crystal & system & theory & remark & E_TS(covered) − E_TS(clean), both relative to the gas phase [eV] \\
\hline
reaction Ru(Me-amd)2(CO)2* → Ru(CH3NC(CH3)NCH2)(Me-amd)(CO)2* + H* on Ru(0001) precovered with 13.2 Al per nm² & 1.59 nm² cell, Me-amd: N,N'-dimethylacetamidinate & rev-vdW-DF2 & this method missed its lab check on clean surfaces' barriers; the barrier may be too high, as the path starts above the reactants' lowest state; the surface itself rearranges; the layer rearranges into a higher form than its reference, and a lower one may exist; the search may have missed a lower arrangement of the layer; the clean surface was searched harder than the layer; it binds differently on the clean surface & 4.56 \\